DFT results

## Sc5Ru4Ga (P4/mmm, tetragonal), Va_{Sc}^× defect (site 3 of 3), 40-site supercell
DFT-r2SCAN results
average outward breathing displacement of the defect's nearest neighbours: -0.158 Å
largest atomic shift in the host crystal: 0.431 Å

## CuSn2 (Fm-3m, cubic), Pb_{Sn} defect, 1-in-16 replacement
optB88-vdW results
remark: doubtful: it includes the strain energy of another functional's geometry
energy of substitution: 0.06 eV

## SrCaRhGa, (11-20) thin film, ca. 11 Å thick, in the ordered crystal's own setting, outermost Ga sites occupied by Al
BEEF-vdW results
calculated band gap: 0.00 eV

## Rb2CaZn2Se4 (010) (C2/m, monoclinic), 8.2 Å thick layer
HISS results
electron affinity: 2.59 eV

## LaFe3Ge2 (P63/mmc, hexagonal), La_{Fe}^× defect (7-fold site), 36-site supercell
r²SCAN+rVV10 results
DOS within ~0.4 eV of EF: 0.617 states/eV per atom
spin polarization around the Fermi energy: -20.72 %
largest on-site spin moment: 2.822 Bohr magnetons

## Na2In2GeSe6 (Cc), neutral Se vacancy (site 2 of 6), 44-atom cell
DFT-r2SCAN results
average outward breathing displacement of the defect's nearest neighbours: -0.405 Å
largest atomic shift in the host crystal: 1.600 Å

## W (Pm-3n), Ta substituting for W (12-fold site), 1 in 32
DFT-HSE06 results
DOS within ~0.4 eV of EF: 0.304 states/eV per atom

## GaAl4As2Sb3 (P1, triclinic)
TASK results
calculated maximum bandgap in the neighbourhood of the Fermi energy: 1.610 eV
calculated HOMO-LUMO energy gap ΔEHL: 1.610 eV

## Pb5SSe4 (001) (I4/m, tetragonal), 12.1 Å thick layer
DFT-PBEsol results
calculated minimum direct energy gap: 0.940 eV

## Fr2TlAlF6 (Fm-3m), Ge substituting for Al, 14.3% Ge
DFT-r2SCAN results
total magnetization of the cell: 1 Bohr magnetons
largest on-site spin moment: 0.285 Bohr magnetons

## CrMnSb2O8 (Cmmm, orthorhombic), Mn_{Sb}^× defect, 24-site supercell
TM results
remark: not the ground state
total magnetization of the cell: 16 Bohr magnetons
largest on-site spin moment: 3.308 Bohr magnetons

## Ca2CdBi2 (010) (Cmc21, orthorhombic), 17.5 Å thick layer
vdW-DF3-opt1 results
E_vac − E_VBM: 3.36 eV

## MoIr8, (100) thin film, roughly 8 Å in thickness, corresponding to a {110} face of the cubic parent
DFT-r2SCAN results
DOS within ~0.2 eV of EF: 0.940 states/eV per atom

## Cs2SrPb2Se4 (C2/m), (100) surface, 8.3 Å film
r²SCAN+rVV10 results
electron affinity: 2.73 eV

## BaReF6 (11-20) (R-3m, rhombohedral), 3.7 Å thick layer
DFT-PBEsol results
total magnetic moment per atom: 0.38 μ_B/atom

## Ni7B3 (P63mc, hexagonal), Va_{Ni}^× defect (site 3 of 3), B-rich limit, 40-atom supercell
DFT-HSE06 results
remark: doubtful: it includes the strain energy of another functional's geometry
formation energy: 1.13 eV